{"formula": "4H-SiC", "case": "nearest-neighbor V_{C}–P_{Si} pair, kk configuration on the C and Si sublattices, M = 1 μ_B (q = +2) and 0 μ_B (q = +1), metastable structure at q = +1", "xc": "HISS", "remark": "such values missed their lab check", "vertical emission energy for radiative capture of an electron by the defect in charge state +2 [eV]": 1.91, "Franck-Condon photoionization energy for electron release from charge +1 [eV]": 2.89, "Eem^vert (h⁺ capture, initial q = +1) [eV]": 0.79, "vertical photoionisation energy for hole release from charge state +2 [eV]": 1.77}